First-principles data

Interstitial Cd in Hg2CdTe2S (space group Cmc21) was studied in r²SCAN+rVV10 (remark: with one Hg atom pushed out of its site), where its excess volume of the cell with one added Cd atom over the pristine cell equals 20.1 Å3. Within r²SCAN, a Cd_i center in Nb3Si (space group I-4, tetragonal) is found to have an excess volume of the cell with one added Cd atom over the pristine cell of 24.5 Å3 and a change in the cell's net magnetic moment due to a single cadmium interstitial of 0.00 μB. Within r²SCAN, a Cd_i center in Sc4C3 (space group I-43d, cubic) is found to have an excess volume of the cell with one added Cd atom over the pristine cell of 36.4 Å3 and a change in the cell's net magnetic moment due to a single cadmium interstitial of 0.00 μB.